{"formula": "TlGaTe2", "sg": "I4/mcm", "case": "(101) surface, 7.9 Å film", "xc": "GGA-PBE", "E_vac − E_CBM [eV]": 3.73}
{"formula": "Ge3Si5", "sg": "C2/c", "case": "neutral Si vacancy (site 2 of 3), 32-atom cell, Si-rich", "xc": "GGA-PBEsol", "remark": "doubtful: it includes the strain energy of another functional's geometry", "formation energy [eV]": 3.17}
{"formula": "NbCo3(0001) surface", "sg": "P6_3/mmc", "case": "8.3 Å thick film", "xc": "r2SCAN meta-GGA", "remark": "doubtful: it includes the strain energy of another functional's geometry", "surface energy [J/m^2]": 2.94}
{"formula": "Sc2In3AlN6", "sg": "C2/m", "xc": "PET-OMAD-S (machine-learned potential)", "cell volume per atom [A^3/atom]": 11.4}
{"formula": "WGeSi", "sg": "Cm", "xc": "GGA-PBEsol", "remark": "doubtful: it includes the strain energy of another functional's geometry", "E_f [eV/atom]": -0.21}
{"formula": "Te3Se", "sg": "Im-3m", "xc": "GGA-PBEsol", "cell volume per atom [A^3/atom]": 28.8}
{"formula": "In5GaP5Sb", "sg": "P3m1", "case": "point defect Se(P) (site 3 of 5), Se doping level: 20%", "xc": "optB88-vdW", "remark": "doubtful", "total spin magnetic moment of the cell [μB]": 0.100, "largest atomic spin magnetic moment [μB]": 0.044}
{"formula": "AgPdMn2As2(001) surface", "sg": "P-4m2", "case": "6.5 Å thick film", "xc": "PET-OMat-S (machine-learned potential)", "remark": "not the ground state", "surface energy [J/m^2]": 0.54}
{"formula": "ordered W0.5Mo0.5O3", "sg": "Pmn2_1", "xc": "DFT-LDA", "calculated direct band gap [eV]": 2.119}
{"formula": "ordered Ge0.75Si0.25(10-10) surface", "sg": "P6_3mc", "case": "H-terminated 6.8 Å slab", "xc": "DFT-LDA", "IP [eV]": 4.67}
{"formula": "NbSiC2", "sg": "P6_3mc", "case": "point defect Al(Si), 1-in-8 replacement", "xc": "RPBE", "DOS near EF (about ±0.4 eV) [states/eV per atom]": 0.378}
{"formula": "cobalt monoboride", "sg": "Pnma", "xc": "MACE-MPA-0 (machine-learned potential)", "E_f [eV/atom]": -0.36}